BaSr₂Ca₃Mg₆ in C2/m, No. 12
functional: HISS+SOC
cell volume per atom: 36 Å³/atom

Sr₄SSe₃ in R3̄m, No. 166
functional: r2SCAN
frequency of the lowest Γ-point optical mode (negative values denote imaginary frequencies): 62.54 cm⁻¹
average lattice thermal conductivity at 300 K: 7.697 W/m·K
lattice contribution to the thermal conductivity normal to the c axis at 300 K: 7.960 W/m·K
κ_ph ∥ c at 300 K: 7.170 W/m·K
directionally averaged lattice thermal conductivity at 300 K without isotope scattering: 7.940 W/m·K

Cs₂NaLi₃F₆ in C2, No. 5
functional: HSE06
remark: doubtful: it includes the strain energy of another functional's geometry
E_form: -2.8 eV atom⁻¹

NbTaWMo in Cmm2
functional: PET-OMat-S (machine-learned potential)
frequency of the lowest Γ-point optical mode (negative values denote imaginary frequencies): 86.33 cm⁻¹

Na2Ag2Br3I in C2
functional: PBEsol
ε(0): 5

AgZnPO₄ in I4̄, No. 82
functional: r2SCAN
density: 4.701 g/cm^3
nearest-neighbor distance averaged over all atoms: 1.721 Å
lattice constant a: 4.894 Å
c-axis length: 7.911 Å
⟨d⟩ from the P site to its 4 NNs: 1.543 Å

NbV₅N₃ in Cm, No. 8
functional: LDA
electronic DOS in a window of about ±0.4 eV centered on the Fermi energy: 0.619 states/eV per atom

Ba₂Ag₅BiSe₅S in Cm, No. 8
functional: HSE06
calculated direct gap E_g,dir: 1.779 eV

Cu₂CdGeSSe₃ in Cm, No. 8
functional: r2SCAN
remark: without LO-TO splitting
maximum zone-center phonon frequency (no LO-TO splitting): 337 cm⁻¹

HfCo₂In in Fm3̄m, No. 225
functional: r2SCAN
electronic DOS in a window of about ±0.2 eV centered on the Fermi energy: 0.478 states/eV per atom
avg. Fermi velocity v_F: 3.805 10⁵ m/s
degree of spin polarisation around E_F: 15.29 %
highest spin moment of any atom: 0.888 μB

ScHf₃Zr₂ in P6̄2m, No. 189
functional: MACE-MPA-0 (machine-learned potential)
single-crystal elastic constant C44: 49.99 GPa
Hill-averaged Poisson ratio: 0.281
aggregate compressional wave velocity V_P: 4.247 km/s
aggregate shear-wave velocity V_S: 2.345 km/s
Debye temperature Θ_D from the average sound velocity: 274.6 K

HfAu₄Zn in Cmmm, No. 65
functional: PBEsol
ρ(300 K): 22 μΩ-cm

Ga₅Al₂P₃Sb₄ in R3m, No. 160, (0001) biaxial strain, ε = +3%
functional: PET-OMAD-S (machine-learned potential)
frequency of the lowest Γ-point optical mode (negative values denote imaginary frequencies): 28.46 cm⁻¹

CdHfN₂ in I4̄2d, No. 122
functional: MS-B86bl
remark: doubtful
hole conductivity effective mass (directional harmonic mean): 0.997 mₑ

Mn6InGaC2 in Fm-3m
functional: PBEsol
electronic DOS in a window of about ±0.2 eV centered on the Fermi energy: 0.769 states/eV per atom
degree of spin polarisation around E_F: -38.85 %
highest spin moment of any atom: 1.276 μB

Al2Te3Se2 in Cm
functional: LDA
average electronic part of the relative permittivity: 14.13
n_∞ (orientational average): 3.759

Ni₅ZnSe in P4/mmm, No. 123
functional: LDA
cell volume per atom: 12 Å³/atom

Ba₄BiTe₂Br in I4/mmm, No. 139, lattice parameters set to Sr₄BiTe₂Br values
functional: PET-OMat-S (machine-learned potential)
remark: without LO-TO splitting
maximum zone-center phonon frequency (no LO-TO splitting): 138 cm⁻¹

HfAg₂Au in I4/mmm, No. 139
functional: r2SCAN
bulk elastic modulus: 139 GPa

TiRuPdGa in I4̄m2, No. 119, lattice parameters set to ZrRuPdGa values
functional: PBEsol
ρ(300 K): 27 μΩ-cm

CdZrZn₂ in P4/mmm, No. 123, lattice parameters set to MgZrZn₂ values
functional: r2SCAN
bulk resistivity × MFP, basal plane: 12.28 10⁻¹⁶ Ω m²
c-axis resistivity–mean free path product: 13.34 10⁻¹⁶ Ω m²

RuCu₄Al₅ in P4/m, No. 83
functional: PBEsol
cell volume per atom: 13 Å³/atom

In₃AlP₃As in Amm2, No. 38
functional: revTPSS
calculated energy gap: 1.0 eV

CsCO₃ in R3̄c, No. 167
functional: HSE06
calculated energy gap: 0.0 eV